Calculated properties

[r2SCAN+rVV10] LiAcPo2 (R-3m): volume = 35.8 A^3/atom
[r2SCAN+rVV10] Ba3ONBr (P3m1): volume = 26.2 A^3/atom
[r2SCAN] LaCo2B2C (I4/mmm): maximum on-site magnetic moment = 1.21 μB, magnetisation μ0M = 0.00 T, absolute DOS spin polarization at EF = 0.0 %, magnetic energy difference ΔE = E_other − EFM (lowest-energy other order) = -43 meV per magnetic atom
[PBEsol] In(SH)S (Pmn21): formation energy per atom = -0.43 eV atom⁻¹